With transition-state theory on HSE06-D3(BJ)//r2SCAN+rVV10, we obtain for (ethylcyclopentadienyl)(pyrrolyl)ruthenium adsorbed on amorphous Si3N4, surface groups: 4.3 NH2/nm² + 4.3 NH/nm² (1.16 nm² supercell) (remark: not checked against measurements; one patch of a glass that a learned potential made; the slab has a lower form) an Arrhenius E_a for molecular desorption at 250 °C of 0.93 eV, a log10 k_des (k_des in s⁻¹) for desorption of the intact molecule at 150 °C of 6.8, a log10 k_des (k_des in s⁻¹) for desorption of the intact molecule at 250 °C of 9.0, a log10 k_des (k_des in s⁻¹) for desorption of the intact molecule at 350 °C of 10.4 and a log10 k_des (k_des in s⁻¹) for desorption of the intact molecule at 450 °C of 11.4. With transition-state theory on rev-vdW-DF2//r2SCAN+rVV10, we obtain for bis(ethylcyclopentadienyl)ruthenium adsorbed on a full inhibitor layer of benzoic acid (bound by PhCOOH + OH* → C7H5O2* + H2O; 0.7 per nm²) on methylated a-SiO2 (SiOCH model) with 2.8 Si-CH3 and 1.4 OH per nm² (1.45 nm² supercell) (remark: not checked against measurements; one patch of a glass that a learned potential made; the slab may have a lower form; with estimated vibrations) an Arrhenius E_a for molecular desorption at 250 °C of 0.64 eV, a log10 k_des (k_des in s⁻¹) for desorption of the intact molecule at 150 °C of 10.6, a log10 k_des (k_des in s⁻¹) for desorption of the intact molecule at 250 °C of 12.1 and a log10 k_des (k_des in s⁻¹) for desorption of the intact molecule at 350 °C of 13.1.